Calculated properties

Pd2Bi (Cmc21) by r2SCAN meta-GGA -> DOS within ~0.4 eV of E_F 0.350 states/eV per atom, G_VRH 26.60 GPa, Hill-averaged Young's modulus 74.11 GPa, Poisson's ratio (Voigt–Reuss–Hill average) 0.393, longitudinal wave speed c_L in a polycrystal 3.509 km s⁻¹, aggregate shear-wave velocity V_S 1.473 km s⁻¹
Al₄Co₅Ni (P4/mmm), at 5 GPa by r2SCAN meta-GGA -> magnetic moment 0.27 μ_B/atom
Ti3Nb4N7 (R-3m), at 3 GPa by GGA-PBEsol -> DOS within ~0.4 eV of E_F 0.435 states/eV per atom
C₁₅H₁₀O₂ (P1̄), at 4.5 GPa by rVV10 -> average electron effective mass 1.32 m_e
C₄H₆N₂S₃ (P2₁/c) by HSE06+D3 -> a 9.326 Å, b 22.19 Å, unit-cell parameter c 7.590 Å, density ρ 1.559 g/cc, mean nearest-neighbor separation 1.272 Å, ∠(a, c) of the conventional cell 104.7 deg
Al₂In₂BP₅ (Cm), +2.4% biaxial strain in the (010) plane, other dimensions held by GFN1-xTB (tight binding) -> ΔE vs. the undeformed cell 13.37 meV per atom, half-trace of the in-plane stress tensor (compression negative) 4.028 GPa
ZnCdBeSe₃ (Imm2), -3.6% uniaxial strain along [010], other dimensions held by MACE-MPA-0 (machine-learned potential) -> ΔE vs. the undeformed cell 9.767 meV per atom, uniaxial normal stress (compression negative) -3.783 GPa
IrNaCs₂O₆ (Fm3̄m) by GGA-PBEsol -> bulk modulus B_0 43 GPa
Zn3PrBi2 (P-3m1) by GGA-PBEsol -> DOS within ~0.2 eV of E_F 1.535 states/eV per atom, degree of spin polarisation around E_F 79.49 %, highest spin moment of any atom 2.099 Bohr magnetons
GaCuMgTe₃ (Cm) by r2SCAN meta-GGA (remark: doubtful) -> hole effective mass (harmonic mean over directions) 0.277 m_e
CuPtRh₆ (C2/m), on the lattice of Rh6NiCu by HSE06 hybrid DFT -> computed band gap E_g 0.00 eV
ordered Ba₀.₂₅Sr₀.₇₅O₂ (Fmmm), -3% uniaxial strain along [001], other dimensions held by vdW-DF -> ΔE vs. the undeformed cell 10.32 meV per atom, uniaxial normal stress (compression negative) -6.527 GPa